Compound & Space group & System & Theory & Remark & ⁶⁹Ga isotropic hyperfine coupling [MHz] & Axial hyperfine coupling constant b of ⁶⁹Ga (with A∥ = a + 2b) [MHz] \\
\hline
wurtzite GaN & P63mc & Fe on Ga's site next to interstitial N, charge -1, spin 3/2, about Cs symmetry, nucleus: Ga with 4 N at 1.86 to 1.94 Å, 3.35 Å from the atom with the most spin, mean of 2 alike & HSE & the isotropic part lacks core polarization & 17.6 & 1.13 \\
β-Ga$_{2}$O$_{3}$ & C2/m & Ga-site Zn paired with O-site F, charge +1, spin 1/2, on the Ga site with 4 O at a mean 1.84 Å and the O site with 3 Ga at a mean 1.91 Å, about C1 symmetry, nucleus: Ga with 4 O at 1.82 to 1.90 Å, 1.9 Å from the atom with the most spin & r2SCAN on HSE06 geometries & the isotropic part lacks core polarization; in a test radical the isotropic part was over 25% off the all-electron value & -61.6 & -1.21 \\